Calculated properties

Task: estimate the DD-r²SCAN result for Si on the Hf site complexed with W on the Hf site in baddeleyite-type HfO2 (spin-polarized, total moment 1 μB at charge state -1 and 2 μB at charge state -2, not the lowest-energy structure but a metastable one at charge state -2) (remark: may be a broken-symmetry spin state).
Answer: offset ΔQ of the potential energy curve minima for charge states -1 and -2 1.90 amu^½ Å and maximum atomic displacement between charge states -1 and -2 0.13 Å

Q: What does r²SCAN-D4//ωB97X-D3(BJ) give for the bimolecular oxidative-addition reaction between RhCl(CO)2(g) and HBr(g) producing RhHBrCl(CO)2(g) (remark: the same calculation in ωB97M-V missed its lab check on activation energies)?
A: The enthalpy of activation at 298 K (singlet pathway, from separated reactants) is -53.1 kJ/mol.

Q: What does r²SCAN+rVV10 give for the short-circuited Ir/o-Hf0.5Zr0.5O2/Ir heterostructure (polar Pca2_1 phase, all layers (111)-oriented) (6 cation planes thick, ordered alloy, fcc Ir strained to fit the film, abrupt single-domain model, polarization counted from cubic fluorite, polarized from bottom to top, with one O vacancy just under cation plane 2 from the bottom (by its place in the cubic fluorite), on a site that is fourfold in the bulk, one per 45 Å², neutral cell) (remark: not checked against measurements; includes a local reversal of the film's polarization)?
A: The uncorrected E_vac relative to O2 at 0 K is 4.46 eV.

Task: estimate the r²SCAN on HSE06 geometries result for Hf on the La site complexed with N on the O site in hexagonal La2O3 [P-3m1] (defect charge +1, S = 1/2, O position (6 × La, d_avg = 2.73 Å), ~C1 point symmetry) (remark: this charge is never the stable one).
Answer: total net spin on hafnium atoms -0.01 electrons, total net spin on lanthanum atoms 0.05 electrons, total net spin on nitrogen atoms 0.83 electrons and total net spin on oxygen atoms 0.13 electrons

Q: What does PBEsol on HSE06 geometries give for Ca on Al's site next to Mg on Al's site in wurtzite AlN [P63mc] (charge -1, spin 1/2, about Cs symmetry, nucleus: Ca with 5 N at 2.18 to 2.89 Å, part of the defect, 2.19 Å from the atom with the most spin) (remark: the isotropic part lacks core polarization)?
A: The isotropic ⁴³Ca hyperfine coupling a is 0.48 MHz and the anisotropic ⁴³Ca hyperfine constant b (A∥ = a + 2b) is -8.52 MHz.

Task: estimate the ωB97X-D3(BJ) result for the transition state of the gas-phase protolysis Rh(Me-amd)(CO)2 + N2H4 → Rh(NH2NH)(CO)2 + HMe-amd (singlet path; HMe-amd: N,N'-dimethylacetamidine, Me-amd: N,N'-dimethylacetamidinate).
Answer: interatomic distance R(H-N) of the incipient bond 1.26 Å and Mayer bond order (MBO) of the H–N bond being formed 0.49

Task: estimate the RPBE//rev-vdW-DF2 result for the reaction MoO2Br2* → MoO2Br* + Br* on Mo(321) precovered with 7.2 CO per nm² (1.11 nm² cell) (remark: the saddle has no imaginary mode on a rigid slab; the layer rearranges into a higher form than its reference, and a lower one may exist; the clean surface's value is doubtful).
Answer: ETS(covered) − ETS(clean), both relative to the gas phase 2.51 eV

Task: estimate the RPBE//r²SCAN+rVV10 result for the reaction Sn(CH3COO)2* + F* + CH3COOH(g) → Sn(CH3COO)3* + HF(g) at a top Sn atom (originally bonded to 6 F) on (001) SnF4 surface (periodic surface cell, 1.65 nm² in area) (remark: not checked against measurements).
Answer: reaction energy of ligand uptake -0.01 eV

Q: What does ωB97M-V//r²SCAN+rVV10 give for the reaction Hf* + 4 F* + 2 CO(g) → Hf vacancy + HfF4(CO)2(g) at a top Hf atom (originally bonded to 6 F) on amorphous HfOF2 model (periodic surface cell, 1.39 nm² in area) (remark: not checked against measurements; one site of one small amorphous model)?
A: The overall reaction energy, normalised to the number of atoms removed is 2.50 eV.

Q: What does LAK with a full core hole on r²SCAN geometries give for an O atom (neighbours Zn at 1.97 Å (which has 4 O), In at 2.12 Å (6 O), In at 2.21 Å (6 O), In at 2.29 Å (3 O); 3.16 Å from the defect) at an O vacancy (charge 0; the missing O was bonded to 3 In; nearest metals In at 1.6 Å, In at 1.9 Å, In at 2.1 Å, In at 3.6 Å and In at 3.6 Å) in non-crystalline In-Zn oxide of metal composition In:Zn = 5:1 (convolved with a 1 eV broadening function, energies calibrated on the observed peak of ZnO) (remark: such values missed their lab check; a learned potential made the glass)?
A: The O K-edge XANES onset energy at σ = 0.25 Mb is 531.83 eV, the absorption-weighted mean photon energy ⟨E⟩ at the O K edge from 528 to 548 eV is 537.87 eV and the photon energy hν of the single maximum in the O K-edge photoabsorption cross-section is 534.7 eV.

Q: What does binary-encounter-Bethe (BEB) theory on G0W0 levels//ωB97X-D3(BJ) give for gaseous c-C3F6 (name: hexafluorocyclopropane) (remark: not checked against measurements)?
A: The total EI cross section (15 eV) is 0.229 Å², the total EI cross section (20 eV) is 1.24 Å², the total EI cross section (30 eV) is 4.55 Å², the total EI cross section (50 eV) is 8.52 Å², the total EI cross section (70 eV) is 10.3 Å² and the total EI cross section (100 eV) is 11.2 Å².

Task: estimate the optB86b-vdW on r²SCAN geometries result for dissolved Bi in N1 Zr1 [Fm-3m] (chemical potentials bounded by the elemental phases or spontaneous vacancy formation, competing compounds not considered) (remark: the same calculation in r2SCAN missed its lab check).
Answer: activation energy for Zr-vacancy-mediated diffusion at equilibrium under Zr-rich conditions, referenced to the most stable site 6.80 eV, Q (V_N mechanism, equilibrium, Zr-rich, from the most stable site) 3.69 eV, Q (V_Zr mechanism, equilibrium, N-rich, from the most stable site) 3.98 eV and activation energy for N-vacancy-mediated diffusion at equilibrium under N-rich conditions, referenced to the most stable site 12.15 eV